Calculated properties

reaction Co(iPr-amd)2* → Co(CH3CH(CH2)NC(CH3)NCH(CH3)CH3)(iPr-amd)* + H* on Co/Si-terminated CoSi(100) precovered with 14.1 Si per nm², 1.56 nm² cell, iPr-amd: N,N'-diisopropylacetamidinate | RPBE//rev-vdW-DF2 (remark: the surface itself rearranges; DFT didn't follow the whole path; may be bound too weakly, as this method favours another spin) | energy of the transition state relative to the gas-phase reactant: 2.88 eV
CH_S in free-standing monolayer 1T-ZrS2 | rev-vdW-DF2 (remark: a carrier spreads over the cell; not checked against measurements) | formation energy when neutral (from graphite, H2 gas and α-S): 3.73 eV
amorphous SiO2 after drying, with 1.4 free OH/nm² and exposed, strained Si centers, C atom (bonded to 3 C and Ru; one of 3 alike) of intact adsorbed (2,4-dimethylpentadienyl)(ethylcyclopentadienyl)ruthenium, θ = 0.69 nm⁻² | r2SCAN ΔSCF on r2SCAN+rVV10 geometries (remark: not checked against measurements; one small patch, and a learned potential made the glass; the surface is metastable, as it has a lower form) | core-level C 1s binding-energy shift (relative to C bonded to 3 C and Ru in gaseous Ru(EtCp)(dmpd), a mean over 3 such atoms): 1.76 eV | initial-state part of the C 1s shift (relative to C bonded to 3 C and Ru in gaseous Ru(EtCp)(dmpd), a mean over 3 such atoms): 2.41 eV | final-state (screening) part of the C 1s shift (relative to C bonded to 3 C and Ru in gaseous Ru(EtCp)(dmpd), a mean over 3 such atoms): -0.65 eV
ZB GaAs, chromium substitutional on gallium, charge -1, spin 2, about Cs symmetry, nucleus: Cr with 4 As at 2.48 to 2.51 Å, part of the defect and with the most spin | HSE06 (remark: not checked against measurements; rough, as it's sensitive to the k-mesh) | quadrupole coupling eQVzz/h of ⁵³Cr: 21.9 MHz | field-gradient asymmetry η: 0.69
gaseous Pt(vtms)(CO)2, name: dicarbonyl(vinyltrimethylsilane)platinum | ωB97M-V//ωB97X-D3(BJ) (remark: not checked against measurements) | vertical ionization energy: 8.77 eV | adiabatic ionization energy: 7.99 eV | vertical electron affinity: 0.28 eV | adiabatic electron affinity: 0.46 eV | anion vertical detachment energy: 0.65 eV
O interstitial near the amorphous HfO2/amorphous In2O3 interface, at a depth of 0.3 Å in amorphous HfO2 from interface 2, bonded to 1 Hf + 2 O for q = +2 and to 3 Hf for q = -2 | TASK (remark: one site in one model; a metastable level in HSE06; the glass itself may hold the carrier; includes a wider rearrangement of the stack; not converged with the cell's size; its depth differs with its charge; the same calculation in HSE06 missed its lab check) | transition level above valence band of amorphous In2O3 (-1/-2): 0.82 eV
c-In2O3, tellurium substitutional on oxygen, net magnetization 1 μB (q = +3), 0 μB (q = +2), metastable geometry for q = +3 | DD-r2SCAN (remark: it has rearranged away from the named sites; one charge is never the lowest (negative U); such values missed their lab check) | vertical emission energy if radiative (electron capture at charge +3): 1.21 eV | vertical photoionization energy (electron release from charge +2): 3.31 eV
a-InGaZnO (In:Ga:Zn = 2:3:1), O atom (bonded to 1 In and 3 Ga at 1.87 to 2.29 Å), melt-quench model no. 4, without defects | LAK on r2SCAN geometries (remark: such values missed their lab check; a learned potential made the glass) | quadrupole coupling C_Q of ¹⁷O: 2.02 MHz
gaseous MoCl4Br, name: bromotetrachloromolybdenum | binary-encounter-Bethe (BEB) theory on G0W0 levels//ωB97X-D3(BJ) (remark: not checked against measurements) | total electron-impact ionization cross section at 10 eV: 0.0306 Å² | total electron-impact ionization cross section at 12 eV: 0.653 Å² | total electron-impact ionization cross section at 15 eV: 3.69 Å² | total electron-impact ionization cross section at 20 eV: 9.53 Å² | total electron-impact ionization cross section at 30 eV: 16.7 Å² | total electron-impact ionization cross section at 50 eV: 22.0 Å²
ordered Hf0.5Zr0.5O2 [Pc], strontium-tungsten pair (Sr_Hf–W_Hf), polar orthorhombic phase, Hf and Zr in alternate (001) planes, charge +1, spin 1/2, about C1 symmetry, nucleus: Zr with 7 O at 2.03 to 2.29 Å, 4.02 Å from the atom with the most spin | r2SCAN on HSE06 geometries (remark: this charge is never the stable one; the isotropic part is numerically unsure by about 3 MHz; the isotropic part lacks core polarization; in a test radical the isotropic part was over 25% off the all-electron value) | isotropic ⁹¹Zr hyperfine coupling a: -14.3 MHz
gas-phase dissociative ionization e⁻ + NbPhF4 → NbF4 + Ph⁺ + 2 e⁻ | PBE0-D3(BJ)//ωB97X-D3(BJ) (remark: not checked against measurements) | thermochemical threshold energy at 0 K: 10.99 eV
Re(0001) clean surface, reaction WF6 → WF5* + F* (dissociative adsorption), cell cross-section 1.05 nm² parallel to the surface | r2SCAN+rVV10 (remark: the saddle covers only a later part of the step) | W-F distance at the transition state (a bond that the reaction breaks): 2.49 Å | lower bound on the transition state's imaginary frequency: 91 cm-1
S-substitutional Si in freestanding ML GaS | rev-vdW-DF2 (remark: not checked against measurements) | formation energy when neutral (from diamond-structure Si and α-S): 3.15 eV
gas-phase dissociation Mo(CO)5(SMe2) → Mo(CO)5 + Me2S | ωB97M-V//ωB97X-D3(BJ) (remark: not checked against measurements) | bond dissociation energy at 0 K: 1.33 eV
gas-phase dissociative ionization e⁻ + NbPhCl4 → NbPhCl3 + Cl⁺ + 2 e⁻ | r2SCAN-D4//ωB97X-D3(BJ) (remark: not checked against measurements) | thermochemical threshold energy at 0 K: 16.37 eV
TiN(100), N→O substituted (2.8 nm⁻²), from the bare surface, recoil ejection of TiO2 from the surface, collective outward surface-normal recoil of 16.18 eV on TiO2 with its co-shared ligands, 3 Ti-N and 8 O-Ti substrate bonds, Ti 0.22 Å below the highest atom, 0.71 nm² cell, 0 K, one trajectory | r2SCAN molecular dynamics | gain in potential energy (at 90.34 fs): 10.94 eV | gain in potential energy (at 116.22 fs): 12.92 eV | gain in potential energy (at 145.8 fs): 11.03 eV | gain in potential energy (at 181.32 fs): 10.55 eV
O migration at Ru(10-10) (toward the bulk), 1.4 O nm⁻², initial state: lowest-energy site ≤ 2.15 Å deep, final state: lowest-energy site 2.15–4.3 Å deep | r2SCAN+rVV10 on rescaled rev-vdW-DF2 geometries (remark: not checked against measurements; not the effective barrier, as the route passes a lower minimum that would trap the atom) | energy of the saddle point relative to the starting site (without zero-point energy): 1.93 eV
H loss from C6H6* to give H* and cyclic CCHCHCHCHCH* on Pt(111) | harmonic transition-state theory on r2SCAN+rVV10//rev-vdW-DF2 (remark: the same calculation in rev-vdW-DF2 missed its lab check on barriers) | log10 of the forward rate constant in s⁻¹ (200 °C): -0.8 | log10 of the forward rate constant in s⁻¹ (300 °C): 1.8 | log10 of the forward rate constant in s⁻¹ (400 °C): 3.6 | log10 of the backward rate constant in s⁻¹ (300 °C, per site at unit coverages): 6.7 | log10 of the reaction probability per collision from the gas (300 °C): 0.0
RuAl(110)-supported Fe_6 cluster (bare support), unreacted with the surface | RPBE (remark: the same calculation in r2SCAN+rVV10 missed its lab check; its magnetic state differs between methods) | energy of the heaped or upright form less the flat-lying form: 0.65 eV
Ni2Al3 [P-3m1], Cl_i migration, fastest direction, in the (001) plane, at 1 bar Cl2, assuming a dilute solution and no compound formation | r2SCAN+rVV10 + harmonic transition-state theory on rescaled r2SCAN geometries and vibrations (remark: not checked against measurements; the lowest interstitial has a host atom off its site, which may take a high barrier to reach; in the undisturbed crystal it would dissolve less, bind to vacancies much more strongly and perhaps move faster; one hop wasn't confirmed by a DFT saddle, so a barrier may be higher; reaching this path from the most stable site may cost more) | log10 of the permeability in atoms/(m s) (100 °C): -21.8 | log10 of the permeability in atoms/(m s) (400 °C): -4.1 | log10 of the permeability in atoms/(m s) (800 °C): 4.2
a single Sb adatom at a close-packed step of Al(100) | RPBE (remark: the same calculation in r2SCAN+rVV10 missed its lab check on barriers) | hopping barrier on the upper terrace: 0.611 eV | hopping barrier along the step's foot: 0.365 eV | barrier for descending the step by a hop, from its upper edge: 0.759 eV | Ehrlich-Schwoebel barrier by a hop (descent saddle less terrace saddle): 0.142 eV | barrier for descending the step by exchange, from its upper edge: 1.026 eV | Ehrlich-Schwoebel barrier by exchange (descent saddle less terrace saddle): 0.408 eV
alpha-Al2O3, germanium-vacancy pair (Ge_Al–V_Al), energetically preferred configuration in each charge state | HSE06 (remark: the supercell may bias an open shell's anisotropy; not checked against measurements) | transition level above the valence band top at a hydrostatic volume change of -1.5% (-1/-2): 1.588 eV | transition level above the valence band top at a hydrostatic volume change of +1.5% (-1/-2): 1.557 eV | transition level above the valence band top at -2% biaxial strain in the (001) plane (-1/-2): 1.550 eV | transition level above the valence band top at +2% biaxial strain in the (001) plane (-1/-2): 1.400 eV | transition level above the valence band top at -1% strain under uniaxial stress along [100] in the most favourable orientation (-1/-2): 1.578 eV | transition level above the valence band top at +1% strain under uniaxial stress along [100] in the most favourable orientation (-1/-2): 1.552 eV
bare NiSi(010), in the setting Pnma, whose b is the shortest axis, recoil ejection of Si from the surface, kick along the outward normal to the Si atom, which has 4 Si-Ni and 1 Si-Si bonds to the surface and lies 0.01 Å below the highest atom, 1.13 nm² cell at 0 K | r2SCAN molecular dynamics (remark: not checked against measurements; a weaker kick sends it skimming sideways, and might free it in the end) | threshold recoil energy: 7.02 eV | ratio of the threshold recoil energy to the frozen-atom removal energy: 1.14
mixed H/Br-terminated Ge(110), made from the one-H-per-top-Ge-atom surface by replacing 2.2 H per nm² with Br, simulation cell with a 1.36 nm² cross-section parallel to the surface | HSE06//r2SCAN+rVV10 (remark: r2SCAN+rVV10 missed its lab check on level shifts) | highest occupied level of the slab's upper half (relative to vacuum): -5.26 eV | lowest unoccupied level of the slab's upper half (relative to vacuum): -3.84 eV